Simulation summary

Q: What does TASK give for B2O6PbZr (space group R-3)?
A: The calculated lowest direct band-gap energy E_dir is 5.432 eV.

Task: estimate the r²SCAN result for AlNbW6 (space group R-3m).
Answer: mass density 15.89 g/cm³, average nearest-neighbor distance 2.724 Å, lattice parameter along the a axis 4.487 Å, unit-cell edge length c 21.99 Å and mean bond length between the Nb site and its 8 nearest neighbours 2.735 Å

Task: estimate the PET-OMat-S (machine-learned potential) result for F4Gd3S2 (space group I4/mmm) ([001] axis strained uniaxially by -1.5%).
Answer: volume 16.8 Å^3/atom

Q: What does PBEsol give for BaO6PdSe2 (space group C2/c)?
A: The volume is 16.9 Å^3/atom.

Q: What does EAM (force field) give for FePt3Ni12 (space group P4/mmm)?
A: The volume is 11.3 Å^3/atom.

Task: estimate the HSE06 result for DyRbSe2 (space group R-3m).
Answer: total magnetic moment per atom 1.25 μ_B/atom

Task: estimate the r²SCAN result for Co9TiVW (space group R3m).
Answer: calculated band gap E_g 0.00 eV

Task: estimate the PBEsol result for Ni5Si (space group Cmmm) (under biaxial strain of +0.8% in the (001) plane).
Answer: near-Fermi-level density of states (DOS, window half-width ≈ 0.2 eV) 1.182 states/eV per atom, degree of spin polarisation around E_F -22.33 %, largest atomic spin magnetic moment 0.156 μB, strain energy 0.858 meV atom⁻¹ and average of the two in-plane principal stresses (tension taken as positive) 1.870 GPa

Q: What does revTPSS give for MoWAl6 (space group C2/m)?
A: The near-Fermi-level density of states (DOS, window half-width ≈ 0.2 eV) is 0.439 states/eV per atom and the largest atomic spin magnetic moment is 0.427 μB.

Q: What does r²SCAN give for Al4Cu2Fe (space group R3m) (R3m chemical order, 50% hetero-pairs)?
A: The mass density is 5.069 g/cm³ and the average nearest-neighbor distance is 2.440 Å.

Q: What does MGGAC give for Ba2CoAuN (space group P4/mmm) (+0.5% biaxial strain in the (001) plane)?
A: The calculated band gap E_g is 0.00 eV.

Task: estimate the LDA (VWN) result for Cu (space group Fm-3m).
Answer: near-Fermi-level density of states (DOS, window half-width ≈ 0.2 eV) 0.296 states/eV per atom and mean magnitude of the group velocity on the Fermi surface 10.96 10⁵ m/s

Task: estimate the PET-OMat-S (machine-learned potential) result for CoCu3Pt4 (space group I4/mmm).
Answer: Hill-averaged shear modulus G_H 67.01 GPa, Hill Young's modulus E_H 179.5 GPa, ν_VRH 0.339, v_L (polycrystal) 4.210 km s⁻¹, transverse acoustic velocity v_T in polycrystalline form 2.076 km s⁻¹ and Debye temperature Θ_D from the average sound velocity 289.6 K

Task: estimate the PBEsol+D3(BJ) result for CClF3 (space group Cmc21) (at 3 GPa).
Answer: calculated band gap E_g 6.56 eV

Q: What does optB86b-vdW give for CrRh4NiGa2 (space group P4/mmm)?
A: The total magnetic moment per atom is 0.43 μ_B/atom.

Q: What does HSE06 give for VW3O8 (space group Immm) (-1.2% uniaxial strain along [001])?
A: The calculated band gap E_g is 0.00 eV.